Within r2SCAN meta-GGA, Al₈Sc₃Lu in No. 160 is found to have an rms Fermi velocity of 4.48 10⁵ m/s, a plasma frequency ωp along a of 4.04 eV, an unscreened plasma frequency along b of 4.04 eV and an ωp (E ∥ c) of 3.93 eV.

BiNi in No. 51 was studied in r²SCAN+rVV10, where its net spin moment equals 0.0 μB/atom.

Within r2SCAN meta-GGA, NaTe2 in I4/mcm is found to have a bulk modulus K of 27 GPa.

Zn5InGaO8 in P21/m was studied in r2SCAN meta-GGA, where its volumetric mass density equals 5.99 g/cc, its decomposition energy ΔEd (compound minus competing phases) equals 9 meV/atom and its cohesive energy Ec equals 4.11 eV per atom.

Within r2SCAN meta-GGA, NiTaP in No. 62 is found to have a net spin moment of 0.0 μB/atom.

Within r²SCAN+rVV10, the Ba₂NaPI₂(01-12) surface in No. 164 is found to have a depth of the valence band maximum below the vacuum level in semilocal DFT of 3.63 eV and a semilocal EA of 1.95 eV.

Within r²SCAN+rVV10, Ca4Ge2S3 in P63/mmc is found to have a V/N of 23 A^3/atom.

the PbBa₃Se₄(110) surface in No. 221 was studied in r²SCAN+rVV10, where its surface energy σ equals 0.5 J/m².

the Sr₂BaAs₂S₆(010) surface in No. 9 (against: CdTe) was studied in r²SCAN+rVV10, where its depth of the valence band maximum below the vacuum level in semilocal DFT equals 5.43 eV and its semilocal EA equals 3.02 eV.

Within r2SCAN meta-GGA, Ir₂MgCa₄ICl in No. 140 is found to have a formation energy from the elements of -1.0 eV per atom.

Th₂KO₂Te₂Cl in No. 129 was studied in r²SCAN+rVV10, where its V/N equals 25 A^3/atom.

Mo₂TaGaTe₃ in No. 11 was studied in r²SCAN+rVV10, where its elastic shear modulus equals 23 GPa and its Young modulus equals 57 GPa.

TiGeTe₄ in No. 36 was studied in r²SCAN+D4, where its elastic shear modulus equals 19 GPa and its Young modulus equals 46 GPa.

V₈Bi₇CaO₃₂ in No. 1 (no spin) was studied in r2SCAN meta-GGA, where its computed VBM–CBM gap equals 0.5 eV.

Tc₂MgO₈ in No. 164 was studied in r2SCAN meta-GGA, where its net spin moment equals 0.0 μB/atom.

Within DFT-LDA, Ti₄C₃N in No. 166 is found to have a net spin moment of 0.0 μB/atom.

Within r2SCAN meta-GGA, the Ga₂Ca₂O₅(101) surface in No. 46 (remark: may be polar) is found to have a surface energy σ of 1.5 J/m².

Within HSE06 hybrid DFT, Ga₁₁AuBi₁₂O₄₈ in No. 12 (remark: the magnetic order is undecided) is found to have a net spin moment of 0.0 μB/atom.

the W₂ZrO₆(010) surface in No. 14 was studied in r2SCAN meta-GGA, where its electron work function equals 4.4 eV.

Within r²SCAN+rVV10, Al₆ZnAs₄Se₄ in No. 216 is found to have a bulk modulus K of 64 GPa.

Within r2SCAN meta-GGA, HfYF₇ in No. 4 is found to have an elastic shear modulus of 33 GPa and a Young modulus of 82 GPa.

CsMn2Se3 in Cmcm was studied in r²SCAN+rVV10, where its formation energy from the elements equals -1.0 eV per atom.

Ti₇PbSi₁₆O₄₈ in No. 3 was studied in r²SCANh, where its volumetric mass density equals 3.47 g/cc.

Within r2SCAN meta-GGA, Si2BAs in I-42d is found to have a formation energy from the elements of -0.1 eV per atom.